First-principles data

Calculations on NiCp2 adsorbed on Si(100)-(2×1), with one OH and one H on each dimer, and every OH on the same side of the row (coverage 0.85 per nm², reacted: 2 of its C on 1 Si, inserted into a surface bond, and in the adsorbate 2 Ni-C bonds opened, and in the surface 1 Si-Si bond opened) with RPBE-D3//r²SCAN+rVV10 (remark: not checked against measurements; other products may be lower) yield an energy change on reactive adsorption of the gas-phase molecule (negative if exothermic) of -0.94 eV. With r²SCAN+rVV10, we obtain for Ti(NEtMe)4 adsorbed on α-cristobalite SiO2(101) with 4.9 single silanols per nm² (coverage 0.61 per nm², reacted: TiC12H33N4 (with H from the surface, on O)) (remark: this method missed its lab check; other products may be lower) an energy change on reactive adsorption of the gas-phase molecule (negative if exothermic) of -1.99 eV.